Computed values

r2SCAN meta-GGA run on palladium hafnium fluoride (PdHfF6) [R-3], (01-12)-oriented surface, terminated by F over 2 F finished: outer atoms move out from slab middle (F) = -0.07 Å
r2SCAN meta-GGA run on YbB6 [Pm-3m], (110) surface, ending in half a plane of YbB2 over 2 B finished: outer atoms move out from slab middle (Yb) = -0.43 Å, outer atoms move out from slab middle (B) = -0.20 Å